* Lu-Sc-V-Fe compound LuScVFe₃ [Cmc2₁]: r²SCAN density 7.58 g cm⁻³, energy above the convex hull of competing phases 21 meV per atom, atomisation energy per atom 4.60 eV per atom, DOS(EF) 0.33 per eV per atom
* HfMoO4 [P21/c]: r²SCAN+U density 7.85 g cm⁻³, energy above the convex hull of competing phases 29 meV per atom, DOS(EF) 0.05 per eV per atom
* magnesium niobium selenide (MgNb₂Se₄) [Pnnm], no spin: r²SCAN+rVV10 density 6.11 g cm⁻³, atomisation energy per atom 4.90 eV per atom
* vanadium tungsten oxide (V₂WO₇) [P2₁/c]: r²SCAN+U density 6.21 g cm⁻³, energy above the convex hull of competing phases 31 meV per atom; vs measured: V2WO7 (monoclinic, C2): density = 5.41 g/cm³ (directly measured, not X-ray)
* Mg-Ru-In compound Mg₃Ru₂In₅ [P1]: r²SCAN density 6.76 g cm⁻³, energy above the convex hull of competing phases 136 meV per atom, atomisation energy per atom 3.03 eV per atom, DOS(EF) 0.43 per eV per atom
* lithium calcium phosphide (LiCaP) [P4/nmm]: r²SCAN density 2.25 g cm⁻³, energy above the convex hull of competing phases 17 meV per atom, atomisation energy per atom 3.54 eV per atom
* gold chromium fluoride (AuCrF₇) [C2/c]: r²SCAN+U+rVV10 density 5.52 g cm⁻³, energy above the convex hull of competing phases 41 meV per atom
* yttrium zinc gallium oxide (YZnGaO₄) [Cm]: r²SCAN density 5.56 g cm⁻³, energy above the convex hull of competing phases 37 meV per atom, atomisation energy per atom 5.42 eV per atom
* zinc tin antimonide (ZnSn₂Sb₂) [I4₁/amd]: HSE06+D3 density 5.88 g cm⁻³
* zinc oxide (Zn₃O) [P3m1]: r²SCAN density 6.52 g cm⁻³, energy above the convex hull of competing phases 179 meV per atom, atomisation energy per atom 2.45 eV per atom, DOS(EF) 0.18 per eV per atom
* strontium molybdenum oxide (Sr₂MoO₄) [Cmce]: r²SCAN+U density 5.49 g cm⁻³, energy above the convex hull of competing phases -6 meV per atom
* HfAl3Si [Pbcm]: r²SCAN density 5.66 g cm⁻³, energy above the convex hull of competing phases 49 meV per atom, atomisation energy per atom 4.66 eV per atom, DOS(EF) 0.25 per eV per atom
* nickel oxide (Ni₂O₃) [R3̄c]: r²SCAN+U density 6.03 g cm⁻³, energy above the convex hull of competing phases 56 meV per atom, DOS(EF) 0.30 per eV per atom; vs measured: Ni2O3 (phase not stated): density = 4.83 g/cm³
* VMoS₄F [P1]: r²SCAN+rVV10 density 3.98 g cm⁻³, energy above the convex hull of competing phases 72 meV per atom, atomisation energy per atom 4.74 eV per atom, DOS(EF) 0.19 per eV per atom
* Na2CrTcO6 [P21/c]: r²SCAN+U density 4.61 g cm⁻³, energy above the convex hull of competing phases 109 meV per atom
* CoWO3(SeO4) [Pbcm]: r²SCAN+U+rVV10 density 5.64 g cm⁻³, energy above the convex hull of competing phases 66 meV per atom
* YTiN2 [P3]: r²SCAN density 5.45 g cm⁻³, energy above the convex hull of competing phases 86 meV per atom, atomisation energy per atom 6.46 eV per atom, DOS(EF) 0.24 per eV per atom
* aluminum molybdenum selenide (Al₂MoSe₄) [P1̄]: r²SCAN+rVV10 density 4.75 g cm⁻³, energy above the convex hull of competing phases 75 meV per atom, atomisation energy per atom 4.27 eV per atom
* ruthenium silver germanide (Ru₂AgGe) [P6₃/mmc]: r²SCAN density 10.70 g cm⁻³, energy above the convex hull of competing phases 372 meV per atom, atomisation energy per atom 4.60 eV per atom, DOS(EF) 0.71 per eV per atom
* ThOTe [P4/nmm]: r²SCAN+rVV10 density 9.58 g cm⁻³, energy above the convex hull of competing phases -97 meV per atom, atomisation energy per atom 6.84 eV per atom; vs measured: density = 9.72 g/cm³ (PbFCl type, X-ray density, X-ray diffraction)
* Cr-Ru compound Cr₆Ru [R3̄]: r²SCAN density 7.45 g cm⁻³, energy above the convex hull of competing phases 67 meV per atom, atomisation energy per atom 3.82 eV per atom, DOS(EF) 0.33 per eV per atom
* LuYCo2C2 [Pmmm]: r²SCAN density 7.62 g cm⁻³, energy above the convex hull of competing phases 3 meV per atom, atomisation energy per atom 5.90 eV per atom, DOS(EF) 0.27 per eV per atom
* GeTa₂O₇ [Cm]: r²SCAN+rVV10 density 7.02 g cm⁻³, energy above the convex hull of competing phases 95 meV per atom, atomisation energy per atom 6.74 eV per atom
* Y-Co compound YCo₅ [Imma]: r²SCAN density 7.70 g cm⁻³, energy above the convex hull of competing phases 12 meV per atom, atomisation energy per atom 4.71 eV per atom, DOS(EF) 0.73 per eV per atom; vs measured: YCo5 (CaCu5 type, P6/mmm): density = 7.618 g/cm³ (X-ray density)
* NiAgZnBi2 [P1]: r²SCAN+rVV10 density 9.46 g cm⁻³, energy above the convex hull of competing phases 52 meV per atom, atomisation energy per atom 3.02 eV per atom, DOS(EF) 0.26 per eV per atom
* Sc-Ir-Zn-Ga compound ScIrZnGa [F4̄3m]: r²SCAN density 9.98 g cm⁻³, energy above the convex hull of competing phases 195 meV per atom, atomisation energy per atom 4.43 eV per atom, DOS(EF) 0.45 per eV per atom
* CaAlO2 [P1]: r²SCAN density 3.24 g cm⁻³, energy above the convex hull of competing phases 61 meV per atom, atomisation energy per atom 5.80 eV per atom, DOS(EF) 0.04 per eV per atom
* lutetium silver bromide (LuAg₃Br₆) [P2/c]: r²SCAN+rVV10 density 5.89 g cm⁻³, energy above the convex hull of competing phases 13 meV per atom, atomisation energy per atom 3.37 eV per atom
* Mg3Au [Pm-3n]: r²SCAN density 5.86 g cm⁻³, atomisation energy per atom 2.44 eV per atom, DOS(EF) 0.44 per eV per atom
* Y-Ti-Nb compound YTiNb [Pm]: r²SCAN density 5.66 g cm⁻³, energy above the convex hull of competing phases 65 meV per atom, atomisation energy per atom 5.01 eV per atom, DOS(EF) 1.17 per eV per atom
* tantalum tungsten carbide (Ta₂WC₃) [P3̄m1]: r²SCAN density 14.84 g cm⁻³, energy above the convex hull of competing phases 158 meV per atom, atomisation energy per atom 8.15 eV per atom, DOS(EF) 0.36 per eV per atom
* NaScTe2 [R-3m]: r²SCAN+rVV10 density 4.72 g cm⁻³, energy above the convex hull of competing phases -95 meV per atom, atomisation energy per atom 4.00 eV per atom